Calculated properties

Calculations on tetragonal LaNi₂GeAs (P4/nmm, No. 129) with r2SCAN yield an elastic stiffness C11 of 211 GPa, an elastic stiffness C12 of 65.1 GPa, an elastic stiffness C13 of 95.7 GPa, an elastic stiffness C33 of 187 GPa, an elastic stiffness C44 of 76.4 GPa and an elastic stiffness C66 of 49.3 GPa.